Calculated properties

compound, symmetry, system, functional, remark, isotropic component of the ¹⁷⁷Hf hyperfine tensor [MHz], ¹⁷⁷Hf dipolar HFC A_dip (A∥ = A_iso + 2A_dip) [MHz]
polar orthorhombic HfO₂, Pca2₁, "interstitial H atom complexed with a C atom occupying an O lattice site, charge 0, spin 1/2, on the O site with 3 Hf at a mean 2.10 Å, about C1 symmetry, nucleus: Hf with 6 O at 2.07 to 2.22 Å, 1 C at 2.14 Å and 1 H at 2.55 Å, 2.14 Å from the atom with the most spin", r2SCAN on HSE06 geometries, this charge is never the stable one; the electron may be partly the host's own; the isotropic part lacks core polarization, -29.9, 1.11
hafnium zirconium oxide HfZrO₄, Pc, "interstitial H atom complexed with an Al atom occupying a Hf lattice site, polar orthorhombic phase, Hf and Zr in alternate (001) planes, charge +1, spin 1/2, about C1 symmetry, nucleus: Hf with 7 O at 2.08 to 2.22 Å, 2.13 Å from the atom with the most spin", r2SCAN on HSE06 geometries, "a lower, rearranged state exists; the isotropic part lacks core polarization", -22.9, -0.70